compound & space group & method & ΔHf [eV atom⁻¹] \\
\hline
Lu3Au3Sb4 & I-43d, #220 & HSE06 & -0.82 \\